Computed values

HSE gives P substituting for N (6-fold site) in Ba2VN3 [Cmcm] (1 in 18) (remark: doubtful: it includes the strain energy of another functional's geometry) a substitution energy of 0.7 eV.

optB88-vdW gives HgCu2GeSe2Te2 [C2] a density of states within about 0.4 eV of the Fermi level of 0.156 states/eV per atom.